compound  space group  system  functional  net spin moment [μ_B/atom]
Fe7Co4Ni3  P4/mmm  at 8 GPa  DFT-PBEsol  1.96
Co4GeSi3  Pm  -  DFT-PBEsol  0.07